At the HSE06 level, m-HfO2 (space group P21/c) with substitutional La at 6.25% and Gd at 6.25% of cation sites plus charge-compensating vacancies at 3.12% of O sites (stress-free, one quasi-random Hf28La2Gd2O62 cell) (remark: not checked against measurements) shows a shortest edge of the pseudocubic cell of 5.175 Å, a middle edge of the pseudocubic cell of 5.226 Å and a longest edge of the pseudocubic cell of 5.337 Å. According to PBEsol, the P21/c monoclinic phase of ZrO2 with Bi dopants at 18.8% of cation sites and charge-neutralizing O vacancies at 4.69% of sites (stress-free, one quasi-random Zr26Bi6O61 cell) (remark: not checked against measurements) has a shortest edge of the pseudocubic cell of 5.215 Å, a middle edge of the pseudocubic cell of 5.278 Å and a longest edge of the pseudocubic cell of 5.362 Å. At the HSE06 level, tetragonal HfO2 in P42/nmc with Sn at 6.25% of the cation sites and uncompensated O vacancies at 3.12% of the O sites (stress-free, one quasi-random Hf30Sn2O62 cell) (remark: not checked against measurements; the tetragonal cell is distorted, and is tetragonal only on average) shows a shortest edge of the pseudocubic cell of 5.073 Å, a middle edge of the pseudocubic cell of 5.078 Å and a longest edge of the pseudocubic cell of 5.213 Å. At the PBEsol level, Ce-substituted Hf0.5Zr0.5O2 with the tetragonal P42/nmc structure and an Ce cation fraction of 12.5% (clamped to the polar phase's (001) plane at 0% biaxial strain, in its own lowest orientation, one quasi-random Hf14Zr14Ce4O64 cell) (remark: not checked against measurements) shows a shortest edge of the pseudocubic cell of 5.087 Å, a middle edge of the pseudocubic cell of 5.096 Å and a longest edge of the pseudocubic cell of 5.277 Å. At the r2SCAN+rVV10 level, the P21/c monoclinic phase of ZrO2 with Al dopants at 6.25% of cation sites and charge-neutralizing O vacancies at 1.56% of sites (clamped to the polar phase's (001) plane at -2% biaxial strain, in its own lowest orientation, one quasi-random Zr30Al2O63 cell) (remark: not checked against measurements) shows a shortest edge of the pseudocubic cell of 4.943 Å, a middle edge of the pseudocubic cell of 5.151 Å and a longest edge of the pseudocubic cell of 5.362 Å. According to HSE06, P42/nmc tetragonal Hf0.25Zr0.75O2, Y on 12.5% of cation sites, compensating O vacancies on 3.12% of O sites (stress-free, one quasi-random Zr21Hf7Y4O62 cell) (remark: not checked against measurements; the tetragonal cell is distorted, and is tetragonal only on average) has a shortest edge of the pseudocubic cell of 5.121 Å, a middle edge of the pseudocubic cell of 5.122 Å and a longest edge of the pseudocubic cell of 5.150 Å. At the r2SCAN+rVV10 level, antipolar orthorhombic (Pbca) ZrO2 with Gd on 12.5% of the cation sites and compensating vacancies on 3.12% of the O sites (stress-free, one quasi-random Zr28Gd4O62 cell) (remark: not checked against measurements) shows a shortest edge of the pseudocubic cell of 5.091 Å, a middle edge of the pseudocubic cell of 5.153 Å and a longest edge of the pseudocubic cell of 5.284 Å. According to PBEsol, the tetragonal polymorph of HfO2 (P42/nmc) (clamped to the polar phase's (011) plane at 0% biaxial strain, in its own lowest orientation) (remark: not checked against measurements) has a shortest edge of the pseudocubic cell of 5.036 Å, a middle edge of the pseudocubic cell of 5.036 Å and a longest edge of the pseudocubic cell of 5.228 Å.